Relaxed structures from a DFT study of B on Ga's site next to Li on Ga's site in GaN (P63mc)

They can include metastable forms and reference structures, such as a clean host or a free molecule. Learned potentials proposed many of the starting structures, and made any amorphous part.

A periodic cell (BGa76LiN78, charge -1, net moment 1 μB), relaxed in HSE06:
156
Lattice="11.1438 -2.7574 5.1846 -1.592 -8.2721 10.3692 6.3679 -5.5148 -10.3692" pbc="T T T"
N 7.957 -6.438 -8.418
Ga 6.374 -7.364 -7.774
N 4.794 -4.59 -5.874
N 6.377 -7.363 -5.823
N 9.57 -7.347 -5.829
N 12.791 -7.347 -5.817
Ga 6.365 -9.196 -5.162
Ga 9.555 -9.187 -5.184
Ga 4.787 -6.427 -5.2
Ga 7.968 -6.424 -5.203
Ga 11.17 -6.434 -5.187
N 4.774 -6.427 -3.251
N 7.966 -6.432 -3.254
N 6.35 -9.203 -3.203
N 9.552 -9.187 -3.241
N 12.739 -9.194 -3.229
N 15.926 -9.199 -3.229
N 11.154 -6.434 -3.232
N 3.188 -3.671 -3.24
N 6.369 -3.68 -3.235
Ga 15.955 -7.339 -2.661
Ga 4.793 -10.168 -2.584
Ga 11.136 -10.106 -2.585
Ga 14.33 -10.112 -2.59
Ga 9.55 -7.353 -2.595
Ga 12.744 -7.355 -2.593
Ga 6.369 -7.346 -2.556
Ga 4.776 -4.598 -2.588
Ga 7.96 -4.604 -2.588
Ga 7.963 -10.109 -2.548
N 8.014 -10.137 -0.664
N 6.364 -7.27 -0.667
N 4.562 -10.558 -0.616
N 11.161 -10.108 -0.635
N 14.338 -10.116 -0.636
N 3.216 -7.407 -0.635
N 12.745 -7.354 -0.638
N 9.558 -7.348 -0.642
N 4.752 -4.57 -0.636
N 7.973 -4.575 -0.634
N 11.147 -4.589 -0.631
N 3.146 -1.796 -0.636
N 6.119 -12.749 -0.548
B 4.753 -12.027 0.011
Ga 14.326 -11.956 0.006
Ga 7.867 -11.887 0
Ga 11.106 -11.948 -0.011
Ga 9.525 -9.206 -0.013
Ga 12.742 -9.197 0.002
Ga 4.81 -6.443 -0.005
Ga 7.936 -6.445 -0.012
Ga 11.141 -6.438 -0.005
Ga 14.342 -6.436 -0.016
Ga 3.171 -3.653 0
Ga 6.365 -3.68 -0.006
Ga 1.544 -0.862 0.004
Li 6.546 -9.084 0.06
N 4.77 -11.971 1.67
N 11.143 -11.954 1.949
N 1.6 -6.44 1.95
N 9.562 -14.711 1.957
N 7.954 -11.95 1.952
N 14.348 -11.971 1.976
N 3.182 -9.198 1.959
N 6.366 -9.191 2.013
N 9.56 -9.192 1.954
N 12.749 -9.202 1.959
N 4.773 -6.426 1.957
N 7.964 -6.426 1.957
N 11.151 -6.436 1.953
N 3.18 -3.671 1.957
N 6.371 -3.675 1.954
N 9.56 -3.658 1.976
Ga 6.339 -12.849 2.514
Ga 4.812 -10.133 2.496
Ga 9.54 -12.864 2.579
Ga 12.734 -12.869 2.589
Ga 7.934 -10.093 2.567
Ga 11.142 -10.111 2.585
Ga 14.349 -10.122 2.592
Ga 3.198 -7.355 2.593
Ga 6.366 -7.382 2.572
Ga 9.548 -7.357 2.582
Ga 12.744 -7.359 2.585
Ga 1.595 -4.602 2.597
Ga 4.778 -4.597 2.589
Ga 7.965 -4.596 2.59
Ga 11.146 -4.602 2.593
Ga 3.187 -1.832 2.588
Ga 6.381 -1.84 2.594
N 6.352 -12.861 4.491
N 9.554 -12.872 4.538
N 12.733 -12.873 4.543
N 4.768 -10.134 4.501
N 7.974 -10.115 4.548
N 11.156 -10.114 4.545
N 9.555 -7.352 4.545
N 12.745 -7.368 4.543
N 4.785 -4.586 4.547
N 11.148 -4.609 4.545
N 14.537 -15.53 4.631
N 1.587 -10.106 4.55
N 3.184 -7.351 4.551
N 6.373 -7.331 4.554
N 1.591 -4.599 4.554
N 7.992 -4.56 4.551
Ga 6.364 -9.193 5.136
Ga 12.806 -14.699 5.191
Ga 7.951 -11.952 5.159
Ga 11.139 -11.951 5.181
Ga 14.33 -11.998 5.214
Ga 4.778 -11.947 5.177
Ga 3.197 -9.2 5.169
Ga 9.555 -9.195 5.177
Ga 12.761 -9.214 5.179
Ga 1.586 -6.44 5.202
Ga 4.779 -6.429 5.188
Ga 7.967 -6.422 5.18
Ga 11.15 -6.447 5.181
Ga 6.381 -3.673 5.187
Ga 9.597 -3.653 5.194
N 12.743 -14.705 7.137
N 7.957 -11.957 7.122
N 11.144 -11.953 7.135
N 3.184 -9.192 7.131
N 6.361 -9.192 7.115
N 9.554 -9.194 7.136
N 4.762 -6.434 7.148
N 7.958 -6.434 7.139
N 11.147 -6.442 7.137
N 1.56 -6.446 7.156
Ga 9.548 -12.867 7.777
Ga 12.735 -12.868 7.783
Ga 1.589 -10.102 7.775
Ga 4.776 -10.109 7.772
Ga 7.951 -10.115 7.754
Ga 11.149 -10.113 7.768
Ga 3.16 -7.351 7.788
Ga 6.359 -7.357 7.771
Ga 9.551 -7.354 7.772
Ga -0.046 -7.328 7.831
N 4.771 -10.105 9.733
N 7.956 -10.107 9.713
N 11.148 -10.112 9.719
N 3.124 -7.358 9.741
N 6.355 -7.355 9.737
N 9.551 -7.352 9.726
Ga 9.552 -9.197 10.339
Ga 7.961 -11.938 10.377
Ga 11.144 -11.939 10.383
Ga 3.171 -9.184 10.369
Ga 6.37 -9.196 10.375
N 11.138 -11.928 12.347
N 6.394 -9.202 12.345
N 9.55 -9.205 12.274
Ga 8.006 -10.094 13.002

A periodic cell (BGa76LiN78, charge -2), relaxed in HSE06:
156
Lattice="11.1438 -2.7574 5.1846 -1.592 -8.2721 10.3692 6.3679 -5.5148 -10.3692" pbc="T T T"
N 7.953 -6.432 -8.421
Ga 6.371 -7.36 -7.776
N 4.79 -4.589 -5.874
N 6.375 -7.364 -5.825
N 9.566 -7.345 -5.831
N 12.785 -7.347 -5.818
Ga 9.551 -9.185 -5.185
Ga 4.786 -6.427 -5.199
Ga 7.963 -6.422 -5.203
Ga 11.169 -6.432 -5.19
Ga 6.357 -9.199 -5.149
N 4.773 -6.427 -3.252
N 7.963 -6.432 -3.254
N 6.343 -9.207 -3.204
N 9.552 -9.185 -3.244
N 12.737 -9.193 -3.229
N 15.924 -9.199 -3.228
N 11.151 -6.433 -3.233
N 3.187 -3.67 -3.241
N 6.367 -3.679 -3.236
Ga 15.958 -7.331 -2.669
Ga 11.133 -10.104 -2.583
Ga 14.331 -10.11 -2.589
Ga 6.365 -7.36 -2.552
Ga 9.546 -7.352 -2.595
Ga 12.744 -7.352 -2.596
Ga 4.775 -4.602 -2.587
Ga 7.957 -4.606 -2.586
Ga 4.789 -10.179 -2.476
Ga 7.952 -10.103 -2.545
N 8.03 -10.136 -0.666
N 6.361 -7.283 -0.665
N 6.124 -12.743 -0.562
N 4.681 -10.47 -0.568
N 11.165 -10.105 -0.634
N 14.338 -10.117 -0.636
N 3.214 -7.416 -0.634
N 12.744 -7.353 -0.639
N 9.559 -7.346 -0.643
N 4.75 -4.572 -0.636
N 7.971 -4.58 -0.633
N 11.145 -4.587 -0.632
N 3.142 -1.795 -0.636
Ga 14.33 -11.958 0.021
B 4.739 -11.924 -0.032
Ga 7.856 -11.879 -0.009
Ga 11.106 -11.946 -0.01
Ga 3.256 -9.301 -0.005
Li 6.358 -9.245 0.001
Ga 9.519 -9.204 -0.012
Ga 12.744 -9.197 0.003
Ga 4.806 -6.458 -0.01
Ga 7.925 -6.462 -0.012
Ga 11.14 -6.436 -0.005
Ga 14.341 -6.433 -0.019
Ga 3.168 -3.653 -0.002
Ga 6.363 -3.683 -0.007
Ga 1.536 -0.844 -0.004
N 4.76 -11.956 1.679
N 11.142 -11.953 1.949
N 7.951 -11.947 1.948
N 1.598 -6.438 1.949
N 9.559 -14.709 1.956
N 14.35 -11.972 1.976
N 3.178 -9.197 1.952
N 6.374 -9.184 2.032
N 9.564 -9.189 1.955
N 12.75 -9.201 1.959
N 4.772 -6.424 1.955
N 7.966 -6.422 1.957
N 11.151 -6.434 1.953
N 3.178 -3.668 1.956
N 6.369 -3.673 1.953
N 9.558 -3.654 1.974
Ga 6.327 -12.836 2.505
Ga 4.813 -10.127 2.478
Ga 9.537 -12.86 2.577
Ga 12.741 -12.865 2.599
Ga 7.933 -10.087 2.562
Ga 11.143 -10.111 2.586
Ga 14.35 -10.13 2.597
Ga 3.197 -7.363 2.582
Ga 6.367 -7.383 2.566
Ga 9.547 -7.355 2.582
Ga 12.744 -7.359 2.586
Ga 1.592 -4.601 2.596
Ga 4.776 -4.597 2.586
Ga 7.966 -4.593 2.59
Ga 11.144 -4.596 2.594
Ga 3.182 -1.827 2.585
Ga 6.381 -1.837 2.594
N 6.348 -12.859 4.49
N 9.548 -12.87 4.538
N 12.721 -12.869 4.546
N 1.584 -10.104 4.546
N 4.765 -10.131 4.503
N 11.153 -10.113 4.545
N 9.554 -7.351 4.545
N 12.744 -7.371 4.543
N 3.183 -7.349 4.547
N 4.782 -4.584 4.545
N 11.146 -4.609 4.545
N 14.525 -15.544 4.631
N 7.975 -10.115 4.55
N 6.371 -7.326 4.556
N 1.588 -4.596 4.552
N 7.988 -4.562 4.551
Ga 6.362 -9.191 5.127
Ga 12.817 -14.694 5.18
Ga 7.948 -11.951 5.157
Ga 11.145 -11.954 5.179
Ga 4.775 -11.943 5.173
Ga 3.196 -9.198 5.164
Ga 9.555 -9.195 5.176
Ga 12.769 -9.227 5.176
Ga 1.585 -6.437 5.2
Ga 4.777 -6.428 5.186
Ga 7.965 -6.419 5.179
Ga 11.151 -6.444 5.18
Ga 6.38 -3.671 5.185
Ga 9.595 -3.635 5.189
N 12.739 -14.704 7.134
N 7.953 -11.956 7.123
N 11.139 -11.95 7.136
N 3.182 -9.19 7.13
N 6.359 -9.19 7.113
N 9.552 -9.191 7.135
N 1.562 -6.443 7.15
N 4.761 -6.431 7.147
N 7.957 -6.432 7.139
N 11.146 -6.44 7.135
Ga 9.547 -12.865 7.776
Ga 12.74 -12.864 7.771
Ga 1.587 -10.099 7.775
Ga 4.775 -10.108 7.77
Ga 7.949 -10.112 7.754
Ga 11.148 -10.111 7.768
Ga 6.359 -7.356 7.772
Ga 9.549 -7.352 7.774
Ga -0.049 -7.32 7.83
Ga 3.157 -7.347 7.788
N 4.769 -10.106 9.732
N 7.955 -10.105 9.713
N 11.144 -10.109 9.718
N 3.127 -7.358 9.74
N 6.356 -7.353 9.736
N 9.55 -7.351 9.721
Ga 7.957 -11.936 10.379
Ga 11.143 -11.936 10.381
Ga 3.168 -9.182 10.367
Ga 6.369 -9.194 10.378
Ga 9.549 -9.189 10.353
N 11.138 -11.927 12.343
N 6.39 -9.2 12.342
N 9.549 -9.199 12.278
Ga 8.008 -10.084 13.018
